Calculated properties

At the RPBE//rev-vdW-DF2 level, the conversion of adsorbed ScHCl<sub>2</sub> and adsorbed hydrogen into adsorbed ScCl<sub>2</sub> and adsorbed H<sub>2</sub> on Al/Sc-terminated Al<sub>3</sub>Sc(111) (remark: this method puts whole depositions too far uphill) shows an energy change of the surface reaction, each species adsorbed on its own of 0.36 eV.
According to RPBE//rev-vdW-DF2, the reaction Al(N(CH3)2)(CH3)* → Al(CH3)* + N(CH3)2* on Mo(110) (remark: this method puts whole depositions too far uphill) has an energy change of the surface reaction, each species adsorbed on its own of -0.22 eV.
At the r²SCAN+rVV10//rev-vdW-DF2 level, the reaction cyclo[CCHCHCHCH]* → cyclo[CCCHCHCH]* + H* on Si-terminated C49-TiSi2(021) (axes a < c < b) (remark: not checked against measurements) shows an energy change of the surface reaction, each species adsorbed on its own of -0.45 eV.
According to optB88-vdW//rev-vdW-DF2, the surface reaction SiH<sub>3</sub>OCH(CH<sub>2</sub>N(CH<sub>3</sub>)<sub>2</sub>)(CH<sub>3</sub>)(ads) → dmap(ads) + SiH<sub>3</sub>(ads) on Cu(111) (dmap: 1-dimethylamino-2-propoxide) (remark: not checked against measurements) has an energy change of the surface reaction, each species adsorbed on its own of 0.00 eV.
At the rev-vdW-DF2//r²SCAN+rVV10 level, the reaction MoCl5 → MoCl4* + Cl* at a full inhibitor layer of methanesulfonic acid (bound by MeSO3H + OH* → CH3SO3* + H2O; 3.6 per nm²), less one molecule per cell, on amorphous Al<sub>2</sub>O<sub>3</sub> with 7.2 OH/nm² (1.11 nm² surface unit cell) (remark: not checked against measurements; one patch of a glass that a learned potential made; the slab has a lower form) shows an E(adsorbed products) − E(separated reactants) of -1.25 eV.
At the rev-vdW-DF2//r²SCAN+rVV10 level, the reaction BH3(g) → BH2* + H* (dissociative adsorption) at the two atoms of one dimer (bare Si and bare Si) on otherwise H-covered Si(001) with a (2×1) reconstruction (surface cell area 2.36 nm²) (remark: not checked against measurements) shows a reaction energy ΔE, separated reactants → product of -2.09 eV.
According to rev-vdW-DF2, the elementary step H<sub>2</sub>O* → OH* + H* on the Ni-terminated (100) surface of δ-Ni<sub>2</sub>Si (axes b < a < c) (remark: not checked against measurements) has an energy change of the surface reaction, each species adsorbed on its own of -0.27 eV.
At the RPBE//r²SCAN+rVV10 level, the etch step *WOF2 + *F → WOF3(g) (the W is an adatom, and takes F from the terrace) on W(110) with 8.0 F per nm² on its terrace (1.13 nm² cell) (remark: not checked against measurements; the open-shell product is less sure) shows an E<sub>rxn</sub> to the isolated products of 2.10 eV and a desorption energy of the volatile product of 2.29 eV.